- hexagonal SrPt₃Si₂ [P6₃/mmc, No. 194]: SevenNet-0 (machine-learned potential) min. optical phonon freq. at Γ (imag. as negative) 22.82 1/cm